First-principles data

compound	space group	theory	E$_{form}$ [eV atom⁻¹]
C$_{26}$H$_{28}$CoN$_4$O$_{12}$	P$\bar{1}$, No. 2	r²SCAN+rVV10	-0.40
CuMoTiZr	F$\bar{4}$3m, No. 216	r²SCAN	-0.05
SnAuAg$_5$	C2/c, No. 15	r²SCAN	0.05
PuCa$_2$TlBr$_8$	P2/m, No. 10	r²SCAN+U	-1.95
TiCeBa$_3$S$_6$	R$\bar{3}$c, No. 167	r²SCAN+rVV10	-2.32
Gd$_2$H$_2$I$_3$Br	P3m1, No. 156	r²SCAN+rVV10	-1.47
HgRhPuO6	P-31c	r²SCAN	-1.48
SrCu2P4	I4/mmm	r²SCAN	-0.46
Zn$_6$PtRhSr$_2$	Fm$\bar{3}$m, No. 225	r²SCAN	-0.40
Rb$_2$Ge$_2$S$_5$	C2/c, No. 15	r²SCAN+rVV10	-0.92
Sn$_3$CoSr	I4mm, No. 107	r²SCAN	-0.30
Ca2CuGeSi2	Fmmm	r²SCAN	-0.58
Cu4Au5Zn	P4/mmm	r²SCAN	-0.09
Ca$_6$N$_2$Te$_3$	I4/mmm, No. 139	r²SCAN+rVV10	-1.52
InRbP$_2$Se$_6$	P$\bar{1}$, No. 2	r²SCAN+rVV10	-0.56
BeZnSe$_2$	Cm, No. 8	r²SCAN	-0.86
La2NiSn3	Pmm2	r²SCAN	-0.69
Ga$_2$ScBa	P4/mmm, No. 123	r²SCAN	-0.50
ordered Cs$_{1.5}$Rb$_{0.5}$AuBi	Pm, No. 6	r²SCAN+rVV10	-0.52
C24H24N10O2Pd	P-1	r²SCAN+rVV10	-0.09
Al$_6$Rh$_5$Fe	Immm, No. 71	r²SCAN	-1.01
WTeSe3Br	P-1	r²SCAN+rVV10	-0.35
Au$_5$La	F$\bar{4}$3m, No. 216	r²SCAN	-0.53
PaCr$_2$TlO$_8$	C2/m, No. 12	r²SCAN	-2.30
NaAg2GeF8	P2/m	r²SCAN+rVV10	-2.17
PbNaCsS$_2$	C2/m, No. 12	r²SCAN+rVV10	-1.02
PuMoO6	P21/c	r²SCAN+U	-2.29
La4In	P21/c	r²SCAN	-0.26
AlZn$_2$Au$_2$	Pmmn, No. 59	r²SCAN	-0.26
Co$_2$CsAsBr$_8$	R$\bar{3}$, No. 148	r²SCAN+U+rVV10	-0.79
CsScTe3O8	P-1	r²SCAN	-1.79
MoZnF$_6$	C2/m, No. 12	r²SCAN+U+rVV10	-2.63